Simulation summary

## monoclinic copper gallium vanadium oxide (CuGa₃V₄O₁₆) (space group P2/m)
r2SCAN+U results
V/N: 11.4 Å^3/atom

## tetragonal cesium mercury chloride (Cs₅HgCl₄) (space group P4/mmm)
r2SCAN+rVV10 results
V/N: 36.0 Å^3/atom